First-principles data

SeS7 (P1)
functional: LDA
remark: doubtful: it includes the strain energy of another functional's geometry
mixing energy relative to Se and S in the C2221 structure: 11.15 meV per atom

Se3S (P1)
functional: RPA@r2SCAN
remark: doubtful: it includes the strain energy of another functional's geometry
mixing energy relative to Se and S in the C2221 structure: 7.782 meV per atom